Simulation summary

crystal & space group & case & functional & result \\
\hline
InSiTe3 & P-31m & Er substituting for In, 1 in 6 & rVV10 & a-axis lattice constant 7.236 Å; c-axis lattice parameter 7.179 Å; average of the 6 shortest interatomic distances from the doping site 3.121 Å; volumetric strain based on volume per atom 0.699 % \\
HgI$_{2}$Mg & P6$_{3}$/mmc & - & DFT-HSE06 & a-axis lattice constant 4.162 Å; c-axis lattice parameter 24.58 Å \\
Zr4AuAs & P4/mcc & - & DFT-r2SCAN & a-axis lattice constant 6.661 Å; c-axis lattice parameter 5.545 Å \\
Al$_{4}$InP$_{5}$ & I$\bar{4}$m2 & Cd at the In position (Cd$_{In}$), 1 of 5 replaced & DFT-r2SCAN & a-axis lattice constant 3.916 Å; c-axis lattice parameter 28.02 Å; average of the 4 shortest interatomic distances from the doping site 2.532 Å; volumetric strain based on volume per atom -0.069 % \\
Cd$_{4}$Mg$_{3}$S$_{6}$Se & Cm & - & DFT-r2SCAN & a-axis lattice constant 13.63 Å; b lattice parameter 4.120 Å; c-axis lattice parameter 12.32 Å \\
Pd2InO4 & C2/c & Sn substituting for In, 1 in 4 & DFT-r2SCAN & a-axis lattice constant 7.969 Å; b lattice parameter 9.939 Å; c-axis lattice parameter 5.638 Å; average of the 8 shortest interatomic distances from the doping site 2.264 Å; volumetric strain based on volume per atom -0.507 % \\
tetragonal BFe$_{2}$ & I4/mcm & C at the B position (C$_{B}$), 1 of 8 replaced & DFT-r2SCAN & a-axis lattice constant 5.062 Å; c-axis lattice parameter 4.268 Å; average of the 10 shortest interatomic distances from the doping site 2.171 Å; volumetric strain based on volume per atom -0.371 % \\
GePd$_{2}$ & P31m & Bi at the Pd position (Bi$_{Pd}$) (11-fold site), 1 of 18 replaced & DFT-r2SCAN & a-axis lattice constant 6.745 Å; c-axis lattice parameter 3.568 Å; average of the 11 shortest interatomic distances from the doping site 2.988 Å; volumetric strain based on volume per atom 3.679 % \\